Calculations on an Al atom (in CH3Al; bonded to C, and to 4 Ta of the surface) of the adsorbed product of the step AlMe2* → AlMe* + Me* (earlier: AlMe3 monomer dissociates at its bond to Me) on pristine tantalum (110) substrate (coverage 0.81 per nm²) with RPBE ΔSCF on r2SCAN+rVV10 geometries (remark: not checked against measurements; the product may have lower forms) yield a core-level Al 2p3/2 binding-energy shift (relative to Al bonded to 3 C in gaseous AlMe3, after adding the adsorbate-free surface's work function) of -2.60 eV.
Calculations on a surface Al atom (bonded to H and 3 N; 0.1 Å below the adsorbate-free surface's top heavy atom) beside intact adsorbed SiH3(NMe2) on bare AlN (101̄0) substrate (coverage 1.08 per nm²) with PBEsol ΔSCF on r2SCAN+rVV10 geometries (remark: its lab check passed, but had no case like this; at best metastable, as a reacted form is lower) yield a core-level Al 2p3/2 binding-energy shift (relative to the substrate's own line) of -0.15 eV.
With RPBE ΔSCF on r2SCAN+rVV10 geometries, we obtain for an Al atom (in C4H10AlO; bonded to O and C, and to 2 Ir of the surface) of the adsorbed product of the step AlMe2(OiPr) → AlMe(OiPr)* + Me* on pristine iridium (111) substrate (coverage 0.98 per nm²) (remark: not checked against measurements; the product may have lower forms) a core-level Al 2p3/2 binding-energy shift (relative to Al bonded to O and 2 C in gaseous AlMe2(OiPr), after adding the adsorbate-free surface's work function) of -1.49 eV.
With HSE06 ΔSCF on r2SCAN+rVV10 geometries, we obtain for a surface Al atom (bonded to 4 O; 2.4 Å below the adsorbate-free surface's top heavy atom) beside reacted ZnEt2 (split into C2H5Zn (on O) and C2H5 (on Al)) on bare amorphous Al2O3 (coverage 0.90 per nm²) (remark: its lab check passed, but had no case like this; one small patch, and a learned potential made the glass; other products may be lower) a core-level Al 2p3/2 binding-energy shift (relative to the substrate's own line) of 0.39 eV.
With r2SCAN ΔSCF on r2SCAN+rVV10 geometries, we obtain for an Al atom (in CH2AlCl; bonded to C and Cl, and to C of the surface) of reacted AlMe2Cl (split into CH2AlCl (on C), CH3 (on C) and H (on C)) on bare diamond(100) with an (2×1) reconstruction of symmetric dimers (coverage 0.99 per nm²) (remark: not checked against measurements; other products may be lower) a core-level Al 2p3/2 binding-energy shift (relative to Al bonded to 2 C and Cl in gaseous AlMe2Cl) of -0.63 eV, an initial-state part of the Al 2p3/2 shift (relative to Al bonded to 2 C and Cl in gaseous AlMe2Cl) of 1.20 eV and a final-state (screening) part of the Al 2p3/2 shift (relative to Al bonded to 2 C and Cl in gaseous AlMe2Cl) of -1.83 eV.
With PBEsol ΔSCF on r2SCAN+rVV10 geometries, we obtain for an Al atom (in CH3Al; bonded to C, and to 3 O of the surface) of reacted AlMe3 (split into CH3Al (on O), CH3 (on O) and CH3CuO (with CuO from the slab, with no bond to the surface)) on bare Cu₂O (111) substrate (coverage 0.81 per nm²) (remark: not checked against measurements; another termination may be more stable; the surface is metastable, as it has a lower form; includes a rearrangement of the slab; other products may be lower) a core-level Al 2p3/2 binding-energy shift (relative to Al bonded to 3 C in gaseous AlMe3) of -0.96 eV.
With r2SCAN ΔSCF on r2SCAN+rVV10 geometries, we obtain for an Al atom (bonded to 3 Cl, and to O of the surface) of intact adsorbed AlCl3 on hydroxylated (001) surface of monoclinic HfO₂ with 7.6 bridging OH groups per nm² (coverage 0.95 per nm²) (remark: not checked against measurements; at best metastable, as a reacted form is lower) a core-level Al 2p3/2 binding-energy shift (relative to Al bonded to 3 Cl in gaseous AlCl3) of -2.69 eV, an initial-state part of the Al 2p3/2 shift (relative to Al bonded to 3 Cl in gaseous AlCl3) of -1.45 eV and a final-state (screening) part of the Al 2p3/2 shift (relative to Al bonded to 3 Cl in gaseous AlCl3) of -1.24 eV.
With HSE06 ΔSCF on r2SCAN+rVV10 geometries, we obtain for an Al atom (bonded to 3 C, and to 2 Ge of the surface) of intact adsorbed AlMe3 on bare Ge(100), with buckled dimers (p(2×2)) (coverage 0.78 per nm²) (remark: not checked against measurements; at best metastable, as a reacted form is lower) a core-level Al 2p3/2 binding-energy shift (relative to Al bonded to 3 C in gaseous AlMe3) of -0.94 eV.